At the rev-vdW-DF2 level, hafnium titanium selenide (Hf3TiSe8) (R-3m, no. 166) shows a formation energy from the elements of -1.3 eV atom⁻¹.

At the DFT-PBEsol level, SrAg4Ge2 (Cmmm) shows a formation energy from the elements of -0.2 eV atom⁻¹.

According to PET-OMat-S (machine-learned potential), TaPtAl (F-43m) has a formation energy from the elements of -0.7 eV atom⁻¹.

According to DFT-r2SCAN, barium indium phosphide (Ba3In2P4) (C2/m, no. 12) has a formation energy from the elements of -1.0 eV atom⁻¹.

At the DFT-HSE06 level, LaNi2SnP (P4/nmm) (remark: doubtful: it includes the strain energy of another functional's geometry) shows a formation energy from the elements of -0.8 eV atom⁻¹.

According to TM, barium calcium telluride (BaCa4Te5) (C2/m, no. 12) (remark: doubtful: it includes the strain energy of another functional's geometry) has a formation energy from the elements of -1.7 eV atom⁻¹.

According to r²SCAN+SOC, scandium silver rhodium germanide (Sc3Ag2RhGe3) (Amm2, no. 38) has a formation energy from the elements of -0.7 eV atom⁻¹.

At the PET-MAD-S 1.6 (machine-learned potential) level, AlFrPo2 (C2/c, no. 15) (remark: doubtful: it relaxed to a cell whose proportions differ from the given one's by over 8%) shows a formation energy from the elements of -0.7 eV atom⁻¹.